HSE06 on r2SCAN geometries run on amorphous In-Zn oxide (In:Zn = 1:1), O atom (bonded to 1 In and 3 Zn at 1.96 to 2.12 Å), defect-free, quenched sample 1 (remark: such values missed their lab check; a learned potential made the glass; the sign means little, as η is near 1) finished: ¹⁷O quadrupolar coupling constant C_Q = 2.58 MHz
LDA run on parallel-stacked bilayer WS2 in AbA BcB registry, under a normal load of 4 GPa, stacking sequence read from the bottom, uppercase = anion (remark: not checked against measurements) finished: vertical distance between the nearest atomic planes of adjacent layers = 2.630 angstrom, dipole potential step (upper vacuum relative to lower vacuum) = -137.9 mV, rigid-layer shear (C) mode frequency = 30.1 cm^-1, wavenumber of the rigid-layer breathing mode = 48.7 cm^-1, energy spacing between the highest and second-highest valence bands at K = 166 meV, average electrostatic potential at the top-layer atoms relative to the bottom-layer atoms = -135.6 mV
DD-PBE0 on HSE06 geometries run on β-trisilicon tetranitride, O dopant on a N site, -2 charge state, spin-1/2, at the N site with 3 Si neighbors at an average distance of 1.74 Å, near-C1 symmetry (remark: this charge is never the stable one) finished: total net spin on nitrogen atoms = 0.26 electrons, total net spin on oxygen atoms = 0.05 electrons, total net spin on silicon atoms = 0.68 electrons
HSE06-D3(BJ)//r2SCAN+rVV10 run on H-covered pseudomorphic Si0.5Ge0.5(001)-2×1 with the in-plane lattice of Si, film strain −2.0%, reaction PH3(g) + H* → PH2* + H2(g) (exchange with a surface group; the two bonds swap partners) at a surface Si atom, 2.36 nm² simulation cell (remark: not checked against measurements; one random arrangement of the alloy) finished: binding energy before reaction (negative if bound) = -0.33 eV, energy of the separated products relative to the separated reactants = -0.36 eV, E(adsorbed products) − E(separated reactants), before desorption = -0.42 eV, energy of desorption of the gaseous product = 0.06 eV
PBEsol (partly with r2SCAN force constants) + T-matrix and Boltzmann transport run on wurtzite aluminium nitride, Ag dopant on an Al site, q = -2, without phonon-carrier scattering, orientational average (remark: the same calculation in r2SCAN missed its lab check on dopants that give free carriers; the defect's scattering is probably a little low; from a small supercell, whose images affect the defect strongly) finished: critical defect concentration for a 10% drop in κL at 300 K = 2.6e+18 per cm³, critical defect concentration for a 50% drop in κL at 300 K = 4.4e+19 per cm³
optB88-vdW//rev-vdW-DF2 run on loss of the CH3NC(CH3)NCH2 ligand from Ru(CH3NC(CH3)NCH2)* to the Ru(10-11) surface, leaving Ru* (remark: this method puts whole depositions too far uphill) finished: reaction energy at infinite separation of the adsorbed species = -0.29 eV
r²SCAN run on corundum-type gallia, C dopant on an O site, q = +4, C displaced from the lattice site on relaxation, similar to a vacancy–interstitial complex finished: minimum principal value of the onsite force-constant tensor Φii of the carbon atom = 7.8 eV/Å², on-site IFC of C (intermediate axis) = 38.0 eV/Å², on-site spring constant k_max of carbon in the direction of greatest stiffness = 42.0 eV/Å²
r2SCAN+rVV10 run on bare W(110), reaction Mo(C6H6)2 → Mo(C6H6)* + C6H6* at a full inhibitor layer of acetic acid (bound by AcOH → C2H3O2* + ½ H2; 7.4 per nm²), 1.48 nm² cell (remark: not checked against measurements; a structure isn't fully relaxed; a surface atom is drawn up, over an unknown barrier; from a constrained structure, not a true saddle; includes a rearrangement of the surface; its electronic state is in doubt; the inhibitors move aside, over an unknown barrier) finished: ETS relative to the separated reactants = 9.33 eV, change in transition-state energy on inhibition, inhibited minus uninhibited, most favourable site on each surface = 13.03 eV
r2SCAN+rVV10 run on hydroxylated monoclinic ZrO2(-111), with 4.5 bridging OH per nm², reaction [C2H3O2]* + MoCl5 → Cl* + [C2H3O2]MoCl4* at a full inhibitor layer of acetic acid (bound by AcOH + OH* → C2H3O2* + H2O; 4.5 per nm²), 1.33 nm² cell (remark: not checked against measurements; in the adsorbed product the ligand only bridges to the surface; other bonds change too) finished: reaction energy from the separated reactants to the adsorbed products = -0.98 eV
ωB97M-V/SMD//B3LYP-D4 with 12 explicit outer waters run on substitution step from [VOF2(OH)(H2O)2] + HF to [VOF3(H2O)2] + H2O in water (remark: not checked against measurements, and ωB97M-V/SMD's mean absolute error on binding constants is 1.8 log units; a species may have a lower form) finished: log K value for the reaction at 25 °C = 1.7, standard-state reaction Gibbs free energy (25 °C) = -9.4 kJ/mol
r2SCAN molecular dynamics run on initially clean asymmetric-dimer Si(100)-p(2×2) with HCl added to a coverage of 0.8 × 10¹⁴ cm⁻², recoil ejection of Cl from the surface, outermost Cl coordinated to 1 Si of the surface, kicked straight out along the normal, lateral cell area 1.18 nm², 0 K (remark: this method missed its lab check on differences between elements' cohesive energies; from the kinematics of one elastic head-on hit from behind, so not a sputtering threshold) finished: He ion energy at which the maximum energy transfer equals the threshold recoil energy = 13.6 eV, Ne ion energy at which the maximum energy transfer equals the threshold recoil energy = 5.36 eV, Ar ion energy at which the maximum energy transfer equals the threshold recoil energy = 4.97 eV, Kr ion energy at which the maximum energy transfer equals the threshold recoil energy = 5.93 eV, Xe ion energy at which the maximum energy transfer equals the threshold recoil energy = 7.40 eV, electron beam energy at the knock-on threshold = 74.6 keV
PBEsol on HSE06 geometries run on zinc-blende indium(III) phosphide, vacant In site, charge -1, spin 1, about C2v symmetry, nucleus: P with 3 In at 2.56 Å, with the most spin, mean of 2 alike (remark: a lower, rearranged state exists; the ground state is unsure; the isotropic part lacks core polarization; in a test radical the isotropic part was over 25% off the all-electron value) finished: isotropic hfcc a(³¹P) = 119 MHz, b(³¹P) (A∥ = a + 2b) = 87.3 MHz